Computed values

Ni12CuZn3 (space group P4/mmm, No. 123) by r2SCAN meta-GGA -> V/N 10.9 Å3/atom
AcInBi2 (space group P4/mmm, No. 123) by r2SCAN+rVV10 -> V/N 31.5 Å3/atom
TaMnIr2 (space group I4/mmm, No. 139) by r2SCAN meta-GGA -> V/N 15.1 Å3/atom
CsNiBr4 (space group C2/m, No. 12) by r2SCAN+U+rVV10 -> V/N 31.7 Å3/atom
Cs3Sr2CaCl9 (space group P-3m1, No. 164) by r2SCAN+rVV10 -> V/N 33.9 Å3/atom
Ca5Au2In (space group I4/mcm, No. 140) by r2SCAN meta-GGA -> V/N 29.4 Å3/atom
RbMnBr2F (space group P4/mmm, No. 123) by r2SCAN+U+rVV10 -> V/N 24.8 Å3/atom
C7H19Cl2IrOP2 (space group Pc) by r2SCAN+rVV10 -> V/N 10.9 Å3/atom